First-principles data

| Compound | Space group | Case | Functional | Remark | Result |
|---|---|---|---|---|---|
| WNbS₂Se₂ | #8 | - | PBE | - | density of electronic states g(E) within roughly 0.4 eV on either side of the Fermi level 0.431 states/eV per atom |
| VS2 | P-3m1 | Sb substituting for S, 12.5% Sb | r2SCAN+rVV10 | - | density of electronic states g(E) within roughly 0.4 eV on either side of the Fermi level 0.473 states/eV per atom; spin polarisation near the Fermi level 7.82 %; total spin moment ms of the cell 2.804 Bohr magnetons; largest atomic spin magnetic moment 1.182 Bohr magnetons |
| NiAl | R-3m | under +1.6% of biaxial strain in the (0001) plane ({111} on the underlying cubic axes) | r2SCAN | - | density of electronic states g(E) within roughly 0.4 eV on either side of the Fermi level 0.455 states/eV per atom |
| W2Nb2AsP3 | Fmm2 | neutral W vacancy, 24-atom cell | r2SCAN+SOC | - | density of electronic states g(E) within roughly 0.4 eV on either side of the Fermi level 0.304 states/eV per atom |
| Si₄GeC₃ | #215 | - | optB88-vdW | doubtful | density of electronic states g(E) within roughly 0.4 eV on either side of the Fermi level 0.080 states/eV per atom |
| NbVCN | #156 | neutral Nb vacancy, -1.5% biaxial strain in the (0001) plane, 36-atom supercell | PBEsol | - | density of electronic states g(E) within roughly 0.4 eV on either side of the Fermi level 0.441 states/eV per atom |
| LiRhAl2 | Fm-3m | Ge substituting for Al, 1 in 16 | PBEsol | - | density of electronic states g(E) within roughly 0.4 eV on either side of the Fermi level 0.364 states/eV per atom |
| Y₂PCl₃ | #123 | Si on the P site, on 1 of 4 sublattice sites | r2SCAN | doubtful | density of electronic states g(E) within roughly 0.4 eV on either side of the Fermi level 0.168 states/eV per atom |
| TaSi₃C₄ | #8 | - | PBEsol | - | density of electronic states g(E) within roughly 0.4 eV on either side of the Fermi level 0.291 states/eV per atom |
| Ti₄WC₅ | #166 | P on the C site (site 2 of 3), P doping level: 20% | PW91 | - | density of electronic states g(E) within roughly 0.4 eV on either side of the Fermi level 0.364 states/eV per atom |
| β-AuSe | - | neutral Se on the Au site (2-fold site), supercell size: 36 atoms | PBE+D3(BJ) | - | density of electronic states g(E) within roughly 0.4 eV on either side of the Fermi level 0.215 states/eV per atom |
| β-tin Si(001) | - | 5.3 Å thick film | SCC-DFTB (tight binding) | - | density of electronic states g(E) within roughly 0.4 eV on either side of the Fermi level 0.528 states/eV per atom |
| InNiTh | #157 | - | PBEsol | - | density of electronic states g(E) within roughly 0.4 eV on either side of the Fermi level 0.632 states/eV per atom |
| Hf₂MgCaP₄ | #123 | neutral Ca vacancy, supercell size: 32 atoms | PBE | - | density of electronic states g(E) within roughly 0.4 eV on either side of the Fermi level 0.387 states/eV per atom |
| WMo3Co4 | P-6m2 | Pt substituting for Co (next to 6 Co, 3 Mo and 3 W), 25% Pt | PBEsol | doubtful | density of electronic states g(E) within roughly 0.4 eV on either side of the Fermi level 1.090 states/eV per atom; total spin moment ms of the cell 1.091 Bohr magnetons; largest atomic spin magnetic moment 0.480 Bohr magnetons |
| NbZrN₂ | #187 | - | r2SCAN | - | density of electronic states g(E) within roughly 0.4 eV on either side of the Fermi level 0.378 states/eV per atom |
| SrCo2P2 | I4/mmm | Sb substituting for P, 25% Sb | PBEsol | - | density of electronic states g(E) within roughly 0.4 eV on either side of the Fermi level 0.722 states/eV per atom; spin polarisation near the Fermi level 14.20 %; total spin moment ms of the cell 1.671 Bohr magnetons; largest atomic spin magnetic moment 0.400 Bohr magnetons |
| hcp Al(101̄0) | - | 9.9 Å thick film | MS2 | - | density of electronic states g(E) within roughly 0.4 eV on either side of the Fermi level 0.459 states/eV per atom |
| GeIn₂Te₄ | - | 2D slab | LDA | - | density of electronic states g(E) within roughly 0.4 eV on either side of the Fermi level 0.308 states/eV per atom |
| TiZrHf₂N₄ | #47 | Cl on the N site (next to 4 Hf and 2 Ti), on 1 of 16 sublattice sites | PW91 | - | density of electronic states g(E) within roughly 0.4 eV on either side of the Fermi level 0.344 states/eV per atom |
| Ni3S4 | Fd-3m | neutral S vacancy, 28-atom cell | SCAN | - | density of electronic states g(E) within roughly 0.4 eV on either side of the Fermi level 0.515 states/eV per atom |
| half-Heusler PtMgSb | - | - | PBE | - | density of electronic states g(E) within roughly 0.4 eV on either side of the Fermi level 0.398 states/eV per atom |
| Fe₄LaP₁₂ | #204 | - | LDA | - | density of electronic states g(E) within roughly 0.4 eV on either side of the Fermi level 0.291 states/eV per atom |
| bcc W | - | Mo at a substitutional site, on 1 of 32 sublattice sites | r2SCAN+SOC | - | density of electronic states g(E) within roughly 0.4 eV on either side of the Fermi level 0.399 states/eV per atom |